First-principles data

| Formula | System | Theory | Remark | Result |
|---|---|---|---|---|
| reaction Ni(Me-amd)2* → Ni(CH3NC(CH3)NCH2)(Me-amd)* + H* on Al-terminated Ni2Al3(10-11) | Me-amd: N,N'-dimethylacetamidinate | RPBE//rev-vdW-DF2 | the barrier may be too low, as DFT didn't follow the whole path | energy barrier for the surface reaction from the adsorbed initial state 1.32 eV; apparent activation energy relative to the gas-phase reactant -1.88 eV |
| one Zr atom on a substrate-free 1H-MoSe2 single layer with an isolated Se vacancy in the upper atomic plane of Se | - | rev-vdW-DF2 on r²SCAN+rVV10 geometries | not checked against measurements; from below, a trap on the path costs more to leave; the highest hop lies on one face, not in the crossing; assumes that the spin changes freely | crossing barrier from the upper face to the lower face, with the landed adatom as initial state 4.62 eV; permeation barrier through the sheet from the lower side, relative to the adsorption site where the atom lands 0.65 eV |
| Ga vacancy with added 2 H near the interface of SiO2 on the polar faces of GaN | Ga-face GaN(0001)/SiO2, interface no. 1, 3.3 Å on the GaN side | TASK | one site in one model; shallow levels aren't counted | equilibrium charge state with EF = E_VBM of GaN 0.00 e; equilibrium charge state with EF at the conduction band edge of GaN -1 e |
| interstitial carbon near the 4H-SiC(0001)/Al2O3 interface | 0.7 Å into the amorphous Al2O3 from interface 1, the Si face, (0001), of 4H-SiC against Al2O3, bonded to 1 C + 3 Si at charge +2, bonded to 4 Si at charge -2 | r²SCAN | one site in one model; a metastable level in HSE06; includes a wider rearrangement of the stack; the defect moves or rebonds away from this site; not converged with the cell's size; the same calculation in HSE06 missed its lab check | (0/-1) charge transition level above the VBM of 4H-SiC 1.47 eV; (-1/-2) charge transition level above the VBM of 4H-SiC 0.65 eV |
| Ga-Zn-O in the amorphous phase (Ga:Zn at. ratio 5:1) | Ga atom (bonded to 5 O; to 4 O without the defect; 2.36 Å from the defect) at interstitial H (charge -1; as a hydroxyl; nearest metals Ga at 2.4 Å, Ga at 2.5 Å, Ga at 2.5 Å, Ga at 2.6 Å and Zn at 2.6 Å) | r²SCAN | not checked against measurements; a learned potential made the glass; metals trap two of the electrons; includes a lasting rearrangement of the glass; without the cell's charged background, about 0.2 eV higher per unit of positive charge; with the core hole its sign may differ | Ga 1s binding energy shift without final-state effects, relative to the Ga average in the defect-free film 0.28 eV; initial-state ΔBE(Ga 1s) vs. the same atom without the defect 0.41 eV |
| non-polar orthorhombic (Pbcn) HfO2 with Y on 3.12% of the cation sites and H on 1.56% of the anion sites | stress-free, one quasi-random Hf31YO63H cell | PBEsol | not checked against measurements | energy relative to the polar orthorhombic Pca2_1 phase 72.3 meV per formula unit |
| 2H-phase MoS2 (P63/mmc) with 3.12% Re-for-Mo substitution (dopant concentration 5.8×10²⁰ cm⁻³) | layered crystal in bulk form, neutral dopant superlattice, r2SCAN+rVV10 cell parameters of the undoped host, SOC excluded | LAK on r²SCAN+rVV10 geometries | the same calculation in HSE06 missed its lab check | electron effective mass from the plasma frequency (undoped host, rigid bands, same n) 0.717 m_0; bare plasma frequency ωp of the pristine host under rigid-band n-type doping to the same carrier density 1.05 eV |
| Si2Ga-coordinated S replacing an N dangling-bond atom near the Si3N4/GaN interface on the polar faces of GaN | 1.3 Å into amorphous Si3N4 from interface 1 (Ga face, (0001), of GaN) | r²SCAN | one site in one model; not checked against measurements | passivation reaction energy (negative if exothermic) exchanging atoms with orthorhombic S8 and N2 molecules (Fermi level at mid-gap of GaN) -0.42 eV |
| non-crystalline In–Ga–Zn oxide with [In]:[Ga]:[Zn] = 1:3:2 | O atom (neighbours Ga at 1.84 Å (which has 4 O), Ga at 1.84 Å (4 O), Zn at 1.99 Å (4 O)), quenched, defect-free, sample ID 8, 1 eV broadening applied, energy calibrant: measured ZnO peak | r²SCAN with a full core hole | such values missed their lab check; a learned potential made the glass | O K-edge onset energy (σ = 0.25 Mb) 532.61 eV; O K-edge XAS centroid (528–548 eV) 538.80 eV; E_peak (O K-edge XAS, peak 1 of 2) 534.6 eV; absorption peak position E_peak at the O K edge (peak 2 of 2) 537.9 eV |
| amorphous ZrSiO4 | one Ne atom, at one cell's bottleneck, in a ring of 5 Zr and 5 O atoms, centred 1.6 Å from the nearest atom of the undisturbed glass, closest contact Ne to O 2.31 Å, at the transition state | r²SCAN+rVV10 | a learned potential made the glass; bonds of the glass change | ω_harm of the guest (highest mode, fixed host) 310 1/cm; harmonic vibrational frequency of the guest's 2nd highest mode with the glass atoms frozen 170 1/cm |
| Cu on Ga's site near the interface of amorphous HfO2 on amorphous InGaZnO4 | 3.1 Å into the amorphous InGaZnO4 from interface 1 | TASK | one site in one model | (0/-1) charge transition level above the VBM of amorphous InGaZnO4 1.37 eV |
| AlH(CH3)(ads) → AlH(ads) + CH3(ads) on η2-phase CuAl(001), Al/Cu-terminated, Miller indices referred to axes b < c < a | - | rev-vdW-DF2 | this method missed its lab check; the barrier may be too low, as DFT didn't follow the whole path | energy barrier for the surface reaction from the adsorbed initial state 0.76 eV |